Compound & Space group & Case & Method & Remark & Result \\
\hline
amorphous Ti48B12N40 & - & melt-quenched & LDA on PBEsol geometries & some light atoms bonded to each other; a learned potential made the glass & DOS at the Fermi level 0.44 states/(eV atom) \\
wet-chemical oxidation of the silicon–germanium bond in SiF$_{3}$–Ge(SiH$_{3}$)$_{3}$ (SiGe cluster model) by aqueous peracetic acid & - & 3 further explicit waters, etchant at 1 mol/L, multistep oxidation & LC-ωPBE-D3(BJ)/SMD//B3LYP-D4 & this method missed its lab check & Gibbs free energy of the product complex relative to the separated reactants at 25 °C -426.9 kJ mol⁻¹ \\
Pca2_1 ZrO$_{2}$:Ca with 3.12% Ca on the cation sublattice and 1.56% compensating plus 3.12% uncompensated V_O on the O sublattice & - & stress-free, one quasi-random Zr31CaO61 cell, uniform polarization reversal through the tetragonal structure & DFT-PBEsol & not checked against measurements & polarisation switching barrier 34.8 meV per formula unit; energy of the switched state relative to the initial state, with the dopant sites unchanged 20.0 meV per formula unit; spontaneous polarization P$_{s}$ (half the switched charge along c) 48.7 μC/cm2 \\
aqueous [Zr(C2H4NO2)(OH)(H2O)4]²⁺ & - & pentagonal bipyramidal, singlet, ligand bound by 1 O on N and 1 carbonyl O, protonated at amide N; ligand, in any protonation state: acetohydroxamate & B3LYP-D4/C-PCM with no outer waters & - & O–H distance for the bond involving the most positive hydrogen atom 0.972 Å; vibrational ZPE 467.4 kJ mol⁻¹; coordination number of zirconium 7 \\
vacuum-separated Hf$_{0.5}$Zr$_{0.5}$O$_{2}$ (100) slab containing 6 cation planes and constructed from the non-centrosymmetric orthorhombic structure (space group Pca2_1) & - & polar axis c, Hf and Zr in alternate planes, 1×2 cell, bare, doped with 2 Sm for Hf and 1 O vacancy per 51 Å² cell, dopants in the second cation layer at the face with the lower vacuum level before doping & r2SCAN+rVV10 & not checked against measurements & average change in bond vectors upon doping, cation layer 1 counted from the side whose vacuum level is higher before doping 0.01 Å; average change in bond vectors upon doping, cation layer 2 counted from the side whose vacuum level is higher before doping 0.01 Å; average change in bond vectors upon doping, cation layer 3 counted from the side whose vacuum level is higher before doping 0.04 Å; average change in bond vectors upon doping, cation layer 4 counted from the side whose vacuum level is higher before doping 0.13 Å; average change in bond vectors upon doping, cation layer 5 counted from the side whose vacuum level is higher before doping 0.37 Å; average change in bond vectors upon doping, cation layer 6 counted from the side whose vacuum level is higher before doping 0.43 Å \\
reaction TiI₄* + SiI₃* → TiI₃* + SiI₄* on the Si/Ti-terminated Ti₅Si₃(0001) surface & - & - & r2SCAN+rVV10//rev-vdW-DF2 & the same calculation in rev-vdW-DF2 missed its lab check; run without spin, with rev-vdW-DF2's change with spin added; the program warned about an electronic state; the barrier may be far too high, as the path may not begin at the reactant's lowest pose & E$_{TS}$ − E$_{IS}$, with the reactants adsorbed separately as the initial state 3.68 eV \\
heavily doped GaAs (F-43m) with 1.56% substitution of Ga by Pb ([Pb] = 3.4×10²⁰ cm⁻³) & - & periodic array of neutral dopants, at the undoped r2SCAN lattice, no spin-orbit coupling & TASK on r2SCAN geometries & not checked against measurements; a negative gap means that bands overlap & theoretical occupied–unoccupied gap of the doped cell on the sampled k-grid -0.157 eV \\
W$_{2}$N (ditungsten nitride) & I4$_{1}$/amd & Ni diffusing interstitially & HSE06 on r2SCAN geometries & not checked against measurements; the host's order may not be its lowest; a lower, disordered structure isn't counted; a hybrid on so coarse a k-mesh is unreliable in a metal & migration barrier in all three dimensions 2.24 eV \\
surface reaction Ru(C$_{2}$H$_{5}$)Cl(CO)$_{3}$(ads) + H(ads) → RuCl(CO)$_{3}$(ads) + C$_{2}$H$_{6}$(ads) on Al/Ru-terminated RuAl(110) & - & - & harmonic transition-state theory on rev-vdW-DF2 & this method missed its lab check on barriers; a ligand is bound by another atom than usual & base-10 logarithm of the per-site forward rate constant in s⁻¹ at 200 °C and unit coverages -6.7; base-10 logarithm of the per-site forward rate constant in s⁻¹ at 300 °C and unit coverages -2.9; base-10 logarithm of the per-site forward rate constant in s⁻¹ at 400 °C and unit coverages -0.2 \\
wurtzite GaN & P63mc & In on Ga's site next to Mn on Ga's site, charge +2, spin 1, about C1 symmetry, nucleus: Ga with 4 N at 1.92 to 2.04 Å, 3.19 Å from the atom with the most spin & DD-PBE0 on HSE06 geometries & the isotropic part lacks core polarization & ⁶⁹Ga isotropic hyperfine coupling 25.3 MHz; axial hyperfine coupling constant b of ⁶⁹Ga (with A∥ = a + 2b) 1.87 MHz \\
bare β-Si3N4(0001) & - & C atom (bonded to O and 2 Co, and to N of the surface) of intact adsorbed dicobalt hexacarbonyl tert-butylacetylene, coverage 0.67 per nm² & r2SCAN ΔSCF on r2SCAN+rVV10 geometries & not checked against measurements; the surface is metastable, as it has a lower form; partly dissociated, with a bond stretched by over 18%; at best metastable, as a reacted form is lower; a bond of the surface opens & initial-state part of the C 1s shift (relative to C bonded to O and Co in gaseous CCTBA, a mean over 6 such atoms) 1.11 eV \\
polar orthorhombic (Pca21) Hf$_{0.25}$Zr$_{0.75}$O$_{2}$ with Mg on 3.12% of the cation sites and compensating vacancies on 1.56% of the O sites & - & stress-free, one quasi-random Zr24Hf7MgO63 cell, uniform polarization reversal through the tetragonal structure & DFT-r2SCAN & the same calculation in r2SCAN+rVV10 missed its lab check; real films switch at far lower fields & homogeneous-switching coercive field from the path's steepest slope, forward 10.1 MV/cm; intrinsic coercive field from max. dE/dP along the path, backward switching 8.1 MV/cm \\
NiAl (nickel monoaluminide) & Pm$\bar{3}$m & C adatom on the (110) surface, unreconstructed, with the step along [1-11], on the vicinal (5 4 -1) surface with terraces 10.5 Å wide, one C per 9.9 Å of step, with C at the step, bonded to 1 Ni of the step's edge, 1 Ni of the terrace, 1 Ni of the step's foot and 1 Al of the step's foot & DFT-PBEsol & - & height h above the ideal (unrelaxed) step edge -0.74 Å; signed horizontal distance from the ideal, unrelaxed step edge (downhill positive) 1.93 Å; nearest C–Ni separation 1.85 Å \\
CHCHCHCHC* → CCHCHCHC* + H* on the Si-terminated Mo$_{5}$Si$_{3}$(110) surface & - & - & rev-vdW-DF2 & this method missed its lab check & reaction barrier measured from the adsorbed reactant 0.70 eV \\
o-hafnium oxide & Pca2$_{1}$ & complex of a Si atom occupying a Hf lattice site and a Ti atom occupying a Hf lattice site, charge -3, spin 3/2, about C1 symmetry, nucleus: Hf with 7 O at 2.09 to 2.19 Å, 3.91 Å from the atom with the most spin & DD-PBE0 on HSE06 geometries & a state with opposed spins is lower; the ground state is unsure; the electron may be partly the host's own & atomic spin population (Voronoi partitioning) 0.009 electrons \\
O dangling bond (backed by one Al and one H) near the interface of amorphous Al2O3 on monolayer WSe2 & - & 0.9 Å into the amorphous Al2O3 from interface 2, total charge 0, reaction: O-H + H′2 → O-H′ + HH′ & r2SCAN+rVV10 & one path at one site in one model; an end point may not be fully relaxed; only H's modes are counted; not checked against measurements & ZPE correction to the forward barrier (H) -0.097 eV; zero-point correction to the forward migration or reaction barrier for ²H -0.069 eV; ΔE$_{ZPE}$,rev (H) -0.097 eV; zero-point energy correction to the reverse barrier for deuterium -0.069 eV; change in reaction energy due to zero-point energy, for hydrogen 0.000 eV; zero-point energy correction to the reaction energy, with deuterium 0.000 eV \\